1. orthorhombic W-Ir-Pt compound W4IrPt3 [Fmm2, no. 42]: r2SCAN meta-GGA atomic volume 15.2 A^3/atom
2. trigonal Ir-Co-Ni compound IrCo4Ni [P3m1, no. 156]: MS-PBEl net magnetization 1.36 μ_B/atom
3. cubic Hf-Ta compound HfTa [Pm-3m, no. 221]: GGA-PBEsol lattice parameter a 3.378 Å, mass density 15.48 g/cc, mean nearest-neighbour distance 2.926 Å, shortest bond length from Ta to its first coordination sphere 2.926 Å, longest Ta bond length in the first coordination shell 2.926 Å
4. orthorhombic La-Hf-Sn compound La2HfSn2 [Immm, no. 71]: GGA-PBEsol formation energy from the elements -0.56 eV atom⁻¹
5. tetragonal barium nickel iridium silicide BaNiIrSi2 [I-4m2, no. 119]: DFT-LDA (remark: doubtful: it relaxed to a cell whose proportions differ from the given one's by over 8%) atomic volume 18.8 A^3/atom
6. tetragonal Ir-Cu-Cd-Ga compound IrCuCdGa [I-4m2, no. 119]: r2SCAN meta-GGA electronic DOS in a window of about ±0.2 eV centered on the Fermi energy 0.346 states/eV per atom, Fermi-surface average of vF 7.088 10⁵ m/s
7. Ag4Fe2Sn2Se7S [Pm], at 4 GPa: GGA-PBEsol net magnetization 0.00 μ_B/atom
8. hexagonal sodium lutetium telluride NaLuTe2 [P6_3/mmc, no. 194]: HSE06 hybrid DFT atomic volume 31.4 A^3/atom